DFT results

| Formula | Space group | Theory | Result | experimental value |
|---|---|---|---|---|
| rhombohedral MoIr5Pt3 | R-3m, rhombohedral | r2SCAN | crystal density 20.67 g/cm3; E_compound − E_competing phases 30 meV per atom; energy of cohesion 6.62 eV atom⁻¹; density of states at the Fermi level 0.98 per eV per atom | - |
| tetragonal Zr3As | P4/nmm, tetragonal | r2SCAN | crystal density 6.50 g/cm3; E_compound − E_competing phases 303 meV per atom; energy of cohesion 5.52 eV atom⁻¹; density of states at the Fermi level 1.04 per eV per atom | - |
| cubic Tl2Ti2O7 | Fd-3m, cubic | r2SCAN | crystal density 7.87 g/cm3; E_compound − E_competing phases 85 meV per atom; energy of cohesion 5.13 eV atom⁻¹ | - |
| BiPdTe | P63/mmc | r2SCAN+rVV10 | crystal density 9.90 g/cm3; E_compound − E_competing phases 353 meV per atom; energy of cohesion 3.17 eV atom⁻¹; density of states at the Fermi level 0.43 per eV per atom | BiPdTe (michenerite, P213): density 10 g/cm³ |
| cubic PaMn2 | Fd-3m, cubic | r2SCAN | crystal density 11.46 g/cm3; E_compound − E_competing phases -21 meV per atom; energy of cohesion 4.27 eV atom⁻¹; density of states at the Fermi level 0.73 per eV per atom | - |
| orthorhombic Bi3Te | Pmm2, orthorhombic | r2SCAN+rVV10 | crystal density 9.29 g/cm3; E_compound − E_competing phases 93 meV per atom; energy of cohesion 2.56 eV atom⁻¹; density of states at the Fermi level 0.73 per eV per atom | - |
| orthorhombic Hg2Cd6ZnTe3Se6 | Imm2, orthorhombic | r2SCAN+rVV10 | crystal density 6.21 g/cm3; E_compound − E_competing phases 32 meV per atom; energy of cohesion 2.49 eV atom⁻¹ | - |
| tetragonal Fe2Pt | I4/mmm, tetragonal | r2SCAN | crystal density 12.83 g/cm3; energy of cohesion 5.20 eV atom⁻¹; density of states at the Fermi level 0.859 per eV per atom | - |
| triclinic CuNiF6 | P-1, triclinic | HSE06 | crystal density 4.40 g/cm3 | - |
| monoclinic Cu2Hg2CdBe3Al2Te10 | C2, monoclinic | r2SCAN+rVV10 | crystal density 6.02 g/cm3; E_compound − E_competing phases 13 meV per atom; energy of cohesion 3.12 eV atom⁻¹ | - |
| C54 NbSi2 | Fddd | r2SCAN | crystal density 5.62 g/cm3; E_compound − E_competing phases 25 meV per atom; energy of cohesion 5.77 eV atom⁻¹; density of states at the Fermi level 0.26 per eV per atom | NbSi2 (hexagonal, P6222): density 5.5 g/cm³ |
| LaAgOS | P4/nmm | r2SCAN+rVV10 | crystal density 6.62 g/cm3; E_compound − E_competing phases -28 meV per atom; energy of cohesion 5.59 eV atom⁻¹ | density 6.3 g/cm³ (directly measured, not from X-ray cell, measured density) |
| KPtO3 | Pn-3 | r2SCAN | crystal density 6.62 g/cm3; E_compound − E_competing phases 0 meV per atom; energy of cohesion 4.00 eV atom⁻¹; density of states at the Fermi level 0.27 per eV per atom | - |
| rhombohedral Sc3SbS6 | R-3, rhombohedral | r2SCAN+rVV10 | crystal density 3.38 g/cm3; E_compound − E_competing phases 66 meV per atom; energy of cohesion 5.05 eV atom⁻¹ | - |
| monoclinic AgAl2O4 | P21/m, monoclinic | PBEsol | crystal density 4.98 g/cm3 | - |
| orthorhombic RbKCuVSe4 | F222, orthorhombic | r2SCAN | crystal density 4.00 g/cm3; E_compound − E_competing phases 2 meV per atom; energy of cohesion 3.60 eV atom⁻¹ | - |
| monoclinic Sr11CaGdBi11Cu12S36 | Pm, monoclinic | r2SCAN | crystal density 5.48 g/cm3; E_compound − E_competing phases 16 meV per atom; energy of cohesion 3.96 eV atom⁻¹ | - |
| cubic Mn3SnC | Pm-3m, cubic | r2SCAN | crystal density 7.17 g/cm3; E_compound − E_competing phases -27 meV per atom; energy of cohesion 4.21 eV atom⁻¹; density of states at the Fermi level 0.77 per eV per atom | - |
| La7YGa8O24 | Pm | HSE06 | crystal density 7.10 g/cm3; E_compound − E_competing phases 29 meV per atom | - |
| Ga7SiCN7 | R3m | r2SCAN | crystal density 5.77 g/cm3; E_compound − E_competing phases 97 meV per atom; energy of cohesion 4.66 eV atom⁻¹ | - |
| tetragonal MoIrPt2 | I4/mmm, tetragonal | r2SCAN | crystal density 18.83 g/cm3; E_compound − E_competing phases 153 meV per atom; energy of cohesion 6.21 eV atom⁻¹; density of states at the Fermi level 1.11 per eV per atom | - |
| Ta8InTe | Cmcm | r2SCAN+rVV10 | crystal density 14.32 g/cm3; E_compound − E_competing phases 91 meV per atom; energy of cohesion 7.19 eV atom⁻¹; density of states at the Fermi level 0.84 per eV per atom | - |
| rhombohedral Hf2C | R-3m, rhombohedral | r2SCAN | crystal density 12.50 g/cm3; energy of cohesion 7.52 eV atom⁻¹; density of states at the Fermi level 0.651 per eV per atom | - |
| orthorhombic Sr2ZnO3 | Pnma, orthorhombic | r2SCAN | crystal density 5.41 g/cm3; E_compound − E_competing phases 23 meV per atom; energy of cohesion 4.77 eV atom⁻¹ | - |
| trigonal Zn2Sc3In5Sn2O18 | P3, trigonal | r2SCAN | crystal density 6.29 g/cm3; E_compound − E_competing phases 46 meV per atom; energy of cohesion 5.10 eV atom⁻¹ | - |
| ZrPd5Si | P4/mmm | r2SCAN | crystal density 9.86 g/cm3; energy of cohesion 5.20 eV atom⁻¹; density of states at the Fermi level 0.247 per eV per atom | - |
| monoclinic β-molybdenum trioxide | - | r2SCAN+U | crystal density 4.54 g/cm3; E_compound − E_competing phases -37 meV per atom | MoO3 (orthorhombic, Pnma): density 4.71 g/cm³ |
| monoclinic Rb2CuNbOTe3 | P21/c, monoclinic | r2SCAN | crystal density 4.47 g/cm3; E_compound − E_competing phases 30 meV per atom; energy of cohesion 3.85 eV atom⁻¹ | - |
| Na2NiPt2Si3 | P3m1 | r2SCAN+rVV10 | crystal density 6.12 g/cm3; E_compound − E_competing phases 243 meV per atom; energy of cohesion 4.55 eV atom⁻¹; density of states at the Fermi level 0.42 per eV per atom | - |
| tetragonal Sr3Ti2O7 | P4/mmm, tetragonal | r2SCAN | crystal density 5.05 g/cm3; E_compound − E_competing phases 0 meV per atom; energy of cohesion 6.27 eV atom⁻¹ | - |
| tetragonal LiSc3O4 | I4/mmm, tetragonal | r2SCAN | crystal density 4.13 g/cm3; energy of cohesion 6.33 eV atom⁻¹; density of states at the Fermi level 0.281 per eV per atom | - |
| Ca4SiTe2 | I-42d | r2SCAN+rVV10 | crystal density 3.66 g/cm3; E_compound − E_competing phases 54 meV per atom; energy of cohesion 3.95 eV atom⁻¹ | - |